First-principles data

cassiterite (SnO2), N–N complex (NO–NO), charge -1, spin 1/2, about Cs symmetry, nucleus: Sn with 1 N at 2.02 Å and 5 O at 2.08 to 2.10 Å, 4.18 Å from the atom with the most spin, mean of 2 alike by DD-PBE0 on HSE06 geometries (remark: the isotropic part lacks core polarization) => isotropic ¹¹⁹Sn hyperfine coupling a 30.8 MHz, axial ¹¹⁹Sn hyperfine coupling b (A∥ = a + 2b) 0.58 MHz